Simulation summary

amorphous phase of In-Ga-Zn-O with 1:3:2 cation stoichiometry, Ga atom (bonded to 4 O; 3.69 Å from the defect) at an O vacancy holding two H (charge +2; as one H on metal and a hydroxyl; the missing O was bonded to 2 In, 1 Ga and 1 Zn; nearest metals Ga at 1.7 Å, In at 2.2 Å, Zn at 2.6 Å, In at 2.7 Å and Ga at 3.7 Å)
functional: r2SCAN meta-GGA
remark: such values missed their lab check; a learned potential made the glass
quadrupole interaction constant C_Q of the ⁷¹Ga nucleus: -18.3 MHz
asymmetry parameter η of the electric field gradient tensor: 0.35

amorphous InGaZnO4 of low density (5.53 g/cm³), Ga atom (bonded to 4 O; 3.87 Å from the defect) at an O vacancy (charge +2; the missing O was bonded to 3 Ga and 1 Zn; nearest metals Ga at 2.1 Å, Zn at 2.3 Å, Ga at 2.4 Å, Ga at 2.4 Å and Ga at 3.1 Å)
functional: r2SCAN meta-GGA
remark: such values missed their lab check; a learned potential made the glass
quadrupole interaction constant C_Q of the ⁷¹Ga nucleus: 21.3 MHz
asymmetry parameter η of the electric field gradient tensor: 0.16

amorphous In-Ga-Zn oxide (In:Ga:Zn = 3:1:1), Ga atom (bonded to 5 O; 3.97 Å from the defect) at interstitial H (charge -1; as a hydroxyl; nearest metals Zn at 2.3 Å, Zn at 2.5 Å, In at 2.5 Å, In at 2.8 Å and Ga at 3.0 Å)
functional: r2SCAN meta-GGA
remark: such values missed their lab check; a learned potential made the glass; metals trap two of the electrons, and in HSE06 such forms are almost never as stable as charge +1; includes a lasting rearrangement of the glass
quadrupole interaction constant C_Q of the ⁷¹Ga nucleus: -17.5 MHz
asymmetry parameter η of the electric field gradient tensor: 0.50

Ga-Zn-O in the amorphous phase (Ga:Zn at. ratio 1:5), Ga atom (bonded to 4 O at 1.81 to 1.93 Å), non-defective cell, melt-quench realization 2
functional: r2SCAN with semicore states
remark: such values missed their lab check; a learned potential made the glass
quadrupole interaction constant C_Q of the ⁷¹Ga nucleus: -16.8 MHz

In-Ga-O in the amorphous phase (In:Ga at. ratio 1:1), Ga atom (neighbours O at 1.80, 1.86 and 1.89 Å; H at 1.62 Å; nearest metal Ga at 2.83 Å; 1.62 Å from the defect) at an O vacancy holding one H (charge -1; as H on metal; the missing O was bonded to 1 In and 2 Ga; nearest metals Ga at 1.9 Å, Ga at 2.0 Å, In at 2.2 Å, In at 3.1 Å and Ga at 3.2 Å)
functional: r2SCAN meta-GGA
remark: such values missed their lab check; a learned potential made the glass; it may ionize in a larger cell; metals trap two of the electrons, and in HSE06 such forms are almost never as stable as charge +1
quadrupole interaction constant C_Q of the ⁷¹Ga nucleus: -20.3 MHz
asymmetry parameter η of the electric field gradient tensor: 0.71

amorphous phase of In-Ga-Zn-O with 3:1:2 cation stoichiometry, Ga atom (bonded to 5 O; 2.44 Å from the defect) at interstitial H (charge -1; as a hydroxyl; nearest metals Ga at 2.4 Å, In at 2.6 Å, Zn at 2.7 Å, In at 2.7 Å and In at 2.9 Å)
functional: r2SCAN meta-GGA
remark: such values missed their lab check; a learned potential made the glass; metals trap two of the electrons, and in HSE06 such forms are almost never as stable as charge +1; includes a lasting rearrangement of the glass
quadrupole interaction constant C_Q of the ⁷¹Ga nucleus: -31.7 MHz
asymmetry parameter η of the electric field gradient tensor: 0.59

amorphous phase of In-Ga-Zn-O with 4:1:1 cation stoichiometry, Ga atom (bonded to 4 O; 3.66 Å from the defect) at interstitial H (charge -1; as H on metal; nearest metals Zn at 1.7 Å, Ga at 1.7 Å, Zn at 2.3 Å, Zn at 2.7 Å and Ga at 3.1 Å)
functional: r2SCAN meta-GGA
remark: such values missed their lab check; a learned potential made the glass; usually not the lowest form at this charge
quadrupole interaction constant C_Q of the ⁷¹Ga nucleus: -24.8 MHz
asymmetry parameter η of the electric field gradient tensor: 0.33

Ga₂O₃ with an amorphous structure, Ga atom (bonded to 4 O; 3.78 Å from the defect) at an O vacancy (charge 0; the missing O was bonded to 3 Ga; nearest metals Ga at 1.6 Å, Ga at 1.6 Å, Ga at 3.0 Å, Ga at 3.1 Å and Ga at 3.8 Å)
functional: r2SCAN meta-GGA
remark: such values missed their lab check; a learned potential made the glass
quadrupole interaction constant C_Q of the ⁷¹Ga nucleus: -14.3 MHz
asymmetry parameter η of the electric field gradient tensor: 0.41

In-Ga-O in the amorphous phase (In:Ga at. ratio 3:1), Ga atom (with a share of the trapped electrons; neighbours O at 1.85, 1.89 and 1.90 Å; nearest metal In at 2.50 Å; 2.46 Å from the defect) at interstitial H (charge -1; as a hydroxyl; nearest metals Ga at 2.5 Å, Ga at 2.5 Å, In at 2.5 Å, In at 2.6 Å and In at 2.7 Å)
functional: r2SCAN meta-GGA
remark: such values missed their lab check; a learned potential made the glass; metals trap two of the electrons, and in HSE06 such forms are almost never as stable as charge +1
quadrupole interaction constant C_Q of the ⁷¹Ga nucleus: -20.2 MHz
asymmetry parameter η of the electric field gradient tensor: 0.75

Ga-Zn-O in the amorphous phase (Ga:Zn at. ratio 1:2), Ga atom (neighbours O at 1.80, 1.85, 1.85 and 1.87 Å; nearest metal Ga at 2.93 Å; 3.14 Å from the defect) at interstitial H (charge +1; as a hydroxyl; nearest metals Zn at 2.3 Å, Ga at 2.4 Å, Ga at 2.8 Å, Zn at 3.0 Å and Zn at 3.1 Å)
functional: r2SCAN meta-GGA
remark: such values missed their lab check; a learned potential made the glass; includes a lasting rearrangement of the glass; the sign means little, as η is near 1
quadrupole interaction constant C_Q of the ⁷¹Ga nucleus: 9.1 MHz
asymmetry parameter η of the electric field gradient tensor: 0.93

Ga-Zn-O in the amorphous phase (Ga:Zn at. ratio 5:1), Ga atom (bonded to 5 O; 3.15 Å from the defect) at interstitial H (charge +1; as a hydroxyl; nearest metals Zn at 2.4 Å, Ga at 2.6 Å, Ga at 2.6 Å, Zn at 2.8 Å and Zn at 2.8 Å)
functional: HSE06 on r2SCAN geometries
remark: such values missed their lab check; a learned potential made the glass
quadrupole interaction constant C_Q of the ⁷¹Ga nucleus: -16.6 MHz

amorphous Ga-Zn oxide (Ga:Zn = 1:1), Ga atom (bonded to 4 O; 3.70 Å from the defect) at interstitial H (charge -1; as a hydroxyl; nearest metals Ga at 2.3 Å, Zn at 2.5 Å, Zn at 2.8 Å, Zn at 2.9 Å and Zn at 3.0 Å)
functional: LAK on r2SCAN geometries
remark: such values missed their lab check; a learned potential made the glass; metals trap two of the electrons, and in HSE06 such forms are almost never as stable as charge +1; includes a lasting rearrangement of the glass; the sign means little, as η is near 1
quadrupole interaction constant C_Q of the ⁷¹Ga nucleus: 20.0 MHz

amorphous phase of In-Ga-Zn-O with 1:1:2 cation stoichiometry, Ga atom (bonded to 4 O; 3.39 Å from the defect) at an O vacancy (charge 0; the missing O was bonded to 1 In and 2 Ga; nearest metals Ga at 1.5 Å, Ga at 1.6 Å, In at 2.3 Å, Zn at 3.1 Å and Ga at 3.4 Å)
functional: r2SCAN meta-GGA
remark: such values missed their lab check; a learned potential made the glass
quadrupole interaction constant C_Q of the ⁷¹Ga nucleus: 18.6 MHz
asymmetry parameter η of the electric field gradient tensor: 0.38

amorphous phase of In-Ga-Zn-O with 1:4:1 cation stoichiometry, Ga atom (bonded to 4 O; 3.77 Å from the defect) at an O vacancy holding one H (charge +1; as H on metal; the missing O was bonded to 3 Ga; nearest metals Ga at 1.8 Å, Ga at 2.3 Å, Ga at 2.8 Å, Ga at 3.0 Å and Ga at 3.1 Å)
functional: r2SCAN meta-GGA
remark: such values missed their lab check; a learned potential made the glass
quadrupole interaction constant C_Q of the ⁷¹Ga nucleus: 24.5 MHz
asymmetry parameter η of the electric field gradient tensor: 0.69

amorphous phase of In-Ga-Zn-O with 2:3:1 cation stoichiometry, Ga atom (bonded to 4 O; to 5 O without the defect; 2.52 Å from the defect) at an O vacancy holding two H (charge 0; as two H on metals; the missing O was bonded to 1 In and 2 Ga; nearest metals Ga at 1.8 Å, In at 2.1 Å, Ga at 2.5 Å, Zn at 3.3 Å and Ga at 3.4 Å)
functional: HSE06 on r2SCAN geometries
remark: such values missed their lab check; a learned potential made the glass
quadrupole interaction constant C_Q of the ⁷¹Ga nucleus: 13.7 MHz

amorphous In-Ga-Zn oxide (In:Ga:Zn = 3:2:1), Ga atom (neighbours O at 1.84, 1.84 and 1.88 Å; H at 1.59 Å; nearest metal Ga at 3.00 Å; 1.59 Å from the defect) at an O vacancy holding two H (charge 0; as two H on metals; the missing O was bonded to 2 In, 1 Ga and 1 Zn; nearest metals Zn at 1.9 Å, Ga at 2.1 Å, In at 2.5 Å, In at 3.1 Å and In at 3.6 Å)
functional: LAK on r2SCAN geometries
remark: such values missed their lab check; a learned potential made the glass
quadrupole interaction constant C_Q of the ⁷¹Ga nucleus: 25.4 MHz
asymmetry parameter η of the electric field gradient tensor: 0.27